- ordered Hf0.5Zr0.5O2 (Pc), N at the O position, 2Hf+2Zr-coordinated O site (mean 2.19 Å), net spin polarization 1 μB in the +4 charge state and 0 μB in the +3 charge state: r²SCAN (remark: it has rearranged away from the named sites; one charge is never the lowest (negative U); from an extrapolated curve; such barriers missed their lab check, and real ones can be far lower) Marcus barrier height for electron trapping at the defect with charge +4 1.74 eV
- zinc-blende gallium monoarsenide (F-43m), pair made of Te at the As position and a Ga antisite on the As site, charge -1, atom: As with 4 Ga at 2.43 to 2.48 Å, 4.0 Å from the defect: r²SCAN ΔSCF (remark: such values missed their lab check; one k-point can split like atoms by about 0.3 eV) As 3d XPS chemical shift relative to the defect-free host -0.40 eV, initial-state contribution to the As 3d core-level shift relative to the perfect crystal -0.38 eV, screening contribution to the As 3d binding-energy shift with respect to the pristine crystal -0.02 eV
- Bi at the Σ7 (321)[-111] symmetric tilt grain boundary in bcc Mo, one solute atom per 0.93 nm²: r²SCAN (remark: only its sign was checked against measurements) Rice-Wang change in work of separation per solute atom, solute at its most stable site on either fracture surface (negative if embrittling) -3.01 eV, solute-induced change in work of separation, with the solute at its most stable site on either fracture surface -0.52 J m-2
- clean m-HfO2(001), surface Hf atom (bonded to 4 O, and to 2 O of the adsorbate; 0.7 Å below the adsorbate-free surface's top heavy atom) beside reacted hexafluoroacetylacetone (enol) (split into C5HF6O2 (on Hf and O) and H (on O)), 0.95 nm⁻² coverage: r²SCAN+rVV10 (remark: the surface is metastable, as it has a lower form; other products may be lower) length of the shortest hafnium–oxygen bond 1.93 angstrom, longest Hf–O bond length 2.22 angstrom, shortest Hf–O bond length to the adsorbate 2.02 angstrom, maximum bond length r_max(Hf–O_ads) 2.25 angstrom
- hydroxylated hexagonal La2O3(0001) at a coverage of 10.0 OH per nm², band of the umbrella of CH3 bonded to Si (3 modes per cell) at the reacting site after the step O-H* + SiMe3(NMe2) → O-SiMe3* + HNMe2, A_cell = 1.2 nm²: r²SCAN+rVV10 (remark: such values missed their lab check in r2SCAN+rVV10; one of several forms of this termination; the product may have lower forms) minimum harmonic wavenumber among the band's modes 1253 cm^-1, maximum harmonic wavenumber among the band's modes 1264 cm^-1, harmonic wavenumber for polarization perpendicular to the surface 1263 cm^-1, harmonic frequency for in-plane polarization 1254 cm^-1
- amorphous In-Ga oxide (In:Ga = 1:5), Ga atom (bonded to 5 O at 1.85 to 2.32 Å), defect-free, quenched sample 5: r²SCAN with semicore states (remark: such values missed their lab check; a learned potential made the glass) NQCC C_Q for Ga-71 -31.7 MHz
- GaN(0001) with F:Ga(top) = 3:4, etch step *GaF2 + *N + HF(g) + H2O(g) → *GaF2-F + *N-H + H2O(g), where F is shared with Ga (HF splitting its H-F bond over GaF2 and N, with H2O as the proton's relay), A = 1.05 nm² per surface cell: RPBE//r²SCAN+rVV10 (remark: not checked against measurements; other bonds change too; the polar slab has an unscreened field) reaction energy from the separated reactants to the separated products 0.04 eV
- one Y atom on free-standing pristine monolayer 1T-PtS2: rev-vdW-DF2 on r²SCAN+rVV10 geometries (remark: the same calculation in r2SCAN+rVV10 missed its lab check; at its deepest site the atom has taken the place of one Pt, which it pushed off) binding energy at the most stable site, relative to the free atom (positive = bound) 6.01 eV
- HfF4(100) facet, ligand transfer F* + Sn(acac)2 → acac* + SnF(acac), which hands acac to a top Hf atom (originally bonded to 6 F), A = 1.52 nm² per surface cell: HSE06-D3(BJ)//r²SCAN+rVV10 (remark: r2SCAN+rVV10 missed its lab check on barriers; a lower path may exist; a more strongly bound state lies off this path; no saddle was found) max_(i<j) (Ej − Ei) along the reaction path, including desorption 0.54 eV
- β-Si3N4(0001) covered with NH2 (6.0 nm⁻²) and NH (6.0 nm⁻²), band of the rock of NH2 bonded to two Si (one mode per cell) at the reacting site before the step N-MoF5* + NH3 → N-MoF4(NH2)* + HF (earlier: MoF6 binds at N-H and loses F as HF; one surface proton had also moved), A_cell = 1.5 nm²: r²SCAN+rVV10 portion of the band attributable to the stated motion 76 %
- 4H-carborundum, pair made of Al at the Si position and Al at the Si position, hexagonal–hexagonal Si site pair, spin magnetic moment per defect of 1 μB at charge -1 and 0 μB at charge -2: HSE06 + one-dimensional multiphonon theory (remark: the pair isn't bound at some charges; from an extrapolated curve; near or past the s-wave limit, so it only shows fast capture; such values missed their lab check badly, and real capture can be far faster) σp(T = 300 K) for direct multiphonon capture of a hole at a defect of charge -2 2.6e-14 cm², σp(T = 150 K) for direct multiphonon capture of a hole at a defect of charge -2 4.3e-14 cm², σp(T = 450 K) for direct multiphonon capture of a hole at a defect of charge -2 2.4e-14 cm², nonradiative hole capture coefficient at 300 K, direct multiphonon emission, for a centre initially in charge state -2 2.3e-07 cm³/s, Ea of the hole-capture cross-section σp(T) around 300 K (initial charge state q = -2) -0.01 eV
- outward C diffusion at W(100), C coverage 1.2 nm⁻², lowest-energy subsurface site (depth ≤ 2.15 Å) → lowest-energy adsorption site: rev-vdW-DF2 (remark: this method missed its lab check) overall energy barrier without zero-point correction 0.65 eV, ZPE(TS) − ZPE(IS) -0.04 eV, pre-exponential factor at 300 °C 1.1e+13 s⁻¹
- dissociation of adsorbed CCHCHCHCC into adsorbed CCCHCHCC and H on Rh(100): r²SCAN+rVV10//rev-vdW-DF2 (remark: not checked against measurements) ΔE_rxn (species adsorbed separately) -0.34 eV
- β-PbF2 (111) facet, ligand transfer F* + AlCl(CH3)2 → Cl* + AlF(CH3)2, which hands Cl to a top Pb atom (originally bonded to 7 F), A = 1.35 nm² per surface cell: RPBE//r²SCAN+rVV10 (remark: not checked against measurements; may include a rearrangement of the surface) E(separated products) − E(most strongly bound state found) 2.04 eV
- trinickel silicide (Pm-3m), Re diffusing by the vacancy mechanism, replacing nickel, with a nickel-site vacancy as its partner: r²SCAN QTAIM charge of Re in the ground-state configuration -0.23 e, m_Re, lowest-energy state 0.37 Bohr magnetons, ground-state relaxation volume 3.2 Å³, shortest Re–Ni interatomic distance in the most stable configuration 2.51 angstrom, shortest Re–Si interatomic distance in the most stable configuration 2.51 angstrom
- boron nitride (F-43m), pair made of a N vacancy and Be at the B position, charge +1, spin 1/2, about C3v symmetry, nucleus: B with 4 N at 1.52 to 1.59 Å, 2.58 Å from the atom with the most spin, mean of 6 alike: HSE (remark: in a test radical the isotropic part was over 25% off the all-electron value) smallest-magnitude principal value of the ¹¹B hyperfine tensor 0.46 MHz, middle ¹¹B hyperfine tensor eigenvalue (ordered by magnitude) 0.57 MHz, ¹¹B principal hyperfine component Azz (largest in magnitude) 2.38 MHz, part of the ¹¹B hyperfine constant a_iso due to core-electron spin polarization -0.08 MHz
- capture of a free electron by vapor-phase Cr(CO)4(PF3) with dissociation to Cr(CO)3(PF3)⁻ + CO: PBE0-D3(BJ)//ωB97X-D3(BJ) (remark: not checked against measurements) thermodynamic threshold (T = 0 K) -0.20 eV
- O-vacancy defect near the interface between HfSiO4 and Si(001), 4.0 Å into the amorphous HfSiO4 from interface 1, the upper (001) face of Si against HfSiO4, at a site bonded to 2 Hf + 1 Si, Fermi level at the VBM of Si, against O2 molecules: HSE (remark: one site in one model; includes a wider rearrangement of the stack; a nearby site is lower; a lower state of another sort isn't counted; the defect moves or rebonds away from this site; not converged with the cell's size; a lower structure may be missing; not checked against measurements) formation energy, charge state +2 4.31 eV
- elementary step CHCHCHCHCCHCH* → CHCHCCHCCHCH* + H* on the Al/Cu-terminated η2-CuAl(001) surface, with cell axes ordered b < c < a: harmonic transition-state theory on r²SCAN+rVV10//rev-vdW-DF2 (remark: the same calculation in rev-vdW-DF2 missed its lab check on barriers) log10(k1/s⁻¹), forward step, T = 200 °C 2.9, log10(k1/s⁻¹), forward step, T = 300 °C 4.8, log10(k1/s⁻¹), forward step, T = 400 °C 6.1, log10 of the site-normalized backward rate constant in s⁻¹ at unit coverages, 300 °C 3.3
- amorphous InGaZnO4 with 6.9 OH/nm², band of the rock of CH3 bonded to N (mixed with the antisymmetric N-C stretch of CH3 bonded to N; the 4th highest in wavenumber of 4 such; one mode per cell) at the reacting site before the step O-H* + O-SiMe2(NMe2)* → (O)2SiMe2* + HNMe2 (earlier: SiMe2(NMe2)2 binds at O-H and loses NMe2 as HNMe2), A_cell = 1.2 nm²: GGA-PBEsol (remark: such values missed their lab check in r2SCAN+rVV10; one small patch, and a learned potential made the glass) band position (harmonic approximation) 1028 cm^-1
- the reactant complex of the gas-phase oxidative addition Rh(hfac)(CO) + N2H4 → Rh(hfac)(NH2)2(CO), singlet; hfac: hexafluoroacetylacetonate: ωB97X-D3(BJ) molar entropy at 298 K and 1 bar referenced to the isolated reactants -169.6 J/(mol K), total Hirshfeld charge of the reactant 1 fragment -0.26 e
- beta-gallium sesquioxide (C2/m), pair made of an O interstitial and Ti at the Ga position, charge +1, on the Ga site with 6 O at 1.94 to 2.07 Å and the O site with 3 Ga at 1.84 to 1.94 Å, atom: Ti with 7 O at 1.90 to 2.14 Å, part of the defect: PBEsol ΔSCF on r²SCAN geometries (remark: such values missed their lab check, which had only other elements; less sure, as charge may have moved towards the hole) Ti 2p binding energy minus that of titanium substituting for gallium in charge state +1 -0.10 eV
- clean Al(111), Ge atom (in GeH3; bonded to 3 H, and to Al of the surface) of the adsorbed product of the step GeH4 → GeH3* + H*, 0.91 nm⁻² coverage: r²SCAN ΔSCF on r²SCAN+rVV10 geometries (remark: not checked against measurements; a 3p hole stands in for the 3d one; the product may have lower forms) EB(Ge 3d5/2) + Φ(adsorbate-free surface) − EB(Ge 3d5/2 of Ge bonded to 4 H in gas-phase GeH4) -3.65 eV, germanium 3d5/2 chemical shift (initial-state part, relative to germanium bonded to 4 H in GeH4 vapour, after adding the work function of the surface without adsorbates) -0.62 eV, final-state (FS) term of the Ge 3d5/2 CLS (ref. Ge bound to 4 H in GeH4 gas, adsorbate-free surface WF added) -3.03 eV
- F-terminated Si(111) (one F per surface Si atom), etch step (*Si)2SiF2 + Br2(g) → (*Si)SiBrF2 + *SiBr (Br2 breaking the Si-Si back bond; once the site has reacted with 1 F2), 1.15 nm² slab model: r²SCAN+rVV10 (remark: an adsorbed atom starts beneath the surface) ΔE_ZPE, adsorbed reactant to TS -0.01 eV, ZPE(TS) − ZPE(separated reactants) 0.00 eV, ZPE correction to the reactant adsorption energy 0.01 eV
- cubic diamond (carbon), substitutional Os, charge -1, spin 1/2, about C3v symmetry, nucleus: C with 4 C at 1.51 to 1.55 Å, 3.82 Å from the atom with the most spin, mean of 3 alike: PBEsol on HSE06 geometries isotropic HFCC for ¹³C 46.3 MHz, dipolar part of the ¹³C hyperfine interaction, (A∥ − A_iso)/2 1.94 MHz, Voronoi spin population of the atom 0.023 electrons
- bare tetragonal SrTiO3(001), TiO2-ended, ordered monolayer of the carboxylic acid C7H6O2 (R-COOH → RCOO* + H*, R = phenyl, H* on a surface anion), packing density 3.3 molecules/nm², 1 per supercell: BEEF-vdW on rev-vdW-DF2 geometries (remark: this kind of calculation missed its lab check; such changes were mostly too negative) ΔΦ (vacuum level shift, no band bending) -1.09 eV
- H-terminated Si0.5Ge0.5(100)-(2×1) (one H per dimer atom) after addition of 4.9 HF per nm², recoil ejection of GeH2SiF3 from the surface, GeH2SiF3 with 1 Ge-Si bond to the surface given a translational kick straight out along the normal, its Ge starting 1.66 Å under the highest atom, in a 1.22 nm² cell at 0 K: r²SCAN r(Ge–Si) of the bond to the substrate prior to the kick 2.38 angstrom, Ge-Si interatomic distance within the group, before the kick 2.35 angstrom, average intra-group Ge-H bond length before the kick 1.53 angstrom, average intra-group F-Si bond length before the kick 1.59 angstrom, total Bader charge of the group before recoil -0.18 e
- amorphous In-Ga-Zn oxide (In:Ga:Zn = 10:1:1), O atom (neighbours In at 2.07 Å (which has 5 O), In at 2.18 Å (6 O), In at 2.18 Å (6 O); 1.93 Å from the defect) at an O vacancy (charge +2; the missing O was bonded to 4 In; nearest metals In at 2.1 Å, In at 2.2 Å, In at 2.5 Å, In at 2.7 Å and In at 3.0 Å): HSE06 on r²SCAN geometries (remark: such values missed their lab check; a learned potential made the glass; includes a lasting rearrangement of the glass) ¹⁷O quadrupole coupling constant (C_Q) 4.57 MHz, EFG asymmetry parameter η 0.39
- amorphous La2Si2O7, one H2O molecule, at one cell's lowest site, centred 1.77 Å from the nearest atom of the undisturbed glass, closest contact H to O 1.46 Å, at rest: r²SCAN+rVV10 (remark: a learned potential made the glass; bonds of the glass change; for the intact gas, which may also react with the glass; the energy may include a settling of the glass; a lower site may be missing) 7th highest harmonic vibrational wavenumber of the guest in the rigid glass 380 cm^-1, 8th highest harmonic vibrational wavenumber of the guest in the rigid glass 290 cm^-1, 9th highest harmonic vibrational wavenumber of the guest in the rigid glass 160 cm^-1
- Ba-substituted polar orthorhombic Hf0.75Zr0.25O2 with Ba on 6.25% of cation sites and 3.12% of the O sites vacant to compensate it, σ = 0, Hf23Zr7Ba2O62 SQS (one configuration), monodomain, direction 1 = longest axis, direction 3 = +P defined from the fluorite structure: r²SCAN+rVV10 electronic (clamped-ion) part of the piezoelectric coefficient e33 0.54 C m⁻², internal-strain term of e33 -2.07 C m⁻², clamped-ion component C33 of the elastic tensor 413 GPa
- amorphous indium gallium zinc oxide with an atomic ratio of In:Ga:Zn = 4:2:3, O atom (bonded to 1 Ga and 2 Zn; 3.63 Å from the defect) at an O vacancy with one H 2.8 Å away (charge -1; as H on metal; the missing O was bonded to 3 In; the metals nearest to the vacant site are In at 1.9 Å, In at 2.0 Å, In at 2.5 Å, In at 3.1 Å and In at 3.2 Å): LAK on r²SCAN geometries (remark: such values missed their lab check; a learned potential made the glass; metals trap two of the electrons, and in HSE06 such forms are almost never as stable as charge +1) ¹⁷O quadrupole coupling constant (C_Q) 4.54 MHz
- La-substituted polar orthorhombic HfO2 with La on 6.25% of cation sites and 1.56% of the O sites vacant to compensate it, (111) film, biaxial strain ε = -1%, one Hf30La2O63 quasirandom cell, lowest-lying unconstrained +P to −P path found, 32 f.u.: r²SCAN+rVV10 saddle-point volume per cation site 33.52 Å³, theoretical electronic band gap (at the transition state) 4.05 eV